Calculated properties

LaScO3 (lanthanum scandium oxide) (R-3c), pressure: 4 GPa
functional: DFT-LDA
electron effective mass m*: 1.03 m₀

TiW2NbSi4 (Pmm2), +2% uniaxial deformation along [010], cell otherwise fixed
functional: r2SCAN meta-GGA
DOS near EF (about ±0.2 eV): 0.443 states/eV per atom
strain energy per atom: 6.289 meV atom⁻¹
uniaxial stress (+ tensile, − compressive): 6.810 GPa

FeCoNi2 (Pmmm), -3% biaxial strain in the (001) plane
functional: DFT (PBEsol)
volume per atom: 10.2 Å^3/atom

wurtzite CuCl (P63mc), +3% biaxial strain in the (0001) plane, other dimensions held
functional: DFT-LDA
strain energy per atom: 13.54 meV atom⁻¹
mean in-plane stress (negative in compression): 3.748 GPa

perovskite-type LaRh3B
functional: r2SCAN meta-GGA
remark: without LO-TO splitting
highest Γ-point phonon frequency: 451 cm^-1

ZrSi2N4 (R3m)
functional: rev-vdW-DF2
theoretical smallest valence-to-conduction band gap at the same k-point: 2.215 eV

PdMg3 (Pm-3m)
functional: PET-OMat-S (machine-learned potential)
wavenumber of the lowest-lying optical phonon at the Brillouin zone centre (negative if imaginary): 107.1 cm^-1

ScGaN2 (P-4m2), uniaxially strained by +1.5% along [100]
functional: DFT (PBEsol)
c: 4.627 Å
density: 4.600 g/cm^3
avg. NN distance rNN: 2.007 Å
minimum distance from Sc to its nearest neighbors: 2.071 Å
maximum first-shell bond length around scandium: 2.077 Å
average lateral strain: -0.461 %

Ge3Si7 (Imm2), pressure: 4 GPa
functional: DFT-LDA
theoretical smallest valence-to-conduction band gap at the same k-point: 0.321 eV

hexagonal InGaO3 (P63/mmc), -2% biaxial strain in the (0001) plane
functional: DFT (PBEsol)
wavenumber of the lowest-lying optical phonon at the Brillouin zone centre (negative if imaginary): 80.27 cm^-1
average high-frequency dielectric constant: 4.442
long-wavelength refractive index n∞ averaged over polarisation directions: 2.108

Zr3S5Te, 2D form
functional: HSEsol
remark: doubtful: the step to a band edge, which was taken from another method's bands, may not hold here
theoretical smallest valence-to-conduction band gap at the same k-point: 0.749 eV

NaCuTe (P4/nmm)
functional: PET-OMat-S (machine-learned potential)
formation enthalpy: -0.49 eV/atom

SrMnSnO4 (P2_12_12_1)
functional: PBE+U
volume per atom: 16.5 Å^3/atom

In5Cl9 (R-3c), (0001) biaxial strain, ε = +1.2%
functional: HSE06 hybrid DFT
theoretical smallest valence-to-conduction band gap at the same k-point: 3.672 eV

HfZrGe2O8 (I-4), -1% biaxial strain in the (001) plane
functional: DFT (PBE)
volume per atom: 10.5 Å^3/atom

Hf2ZrGeSi2N8 (C2), +2% uniaxial deformation along [010], cell otherwise fixed
functional: vdW-DF-cx
theoretical electronic band gap: 1.72 eV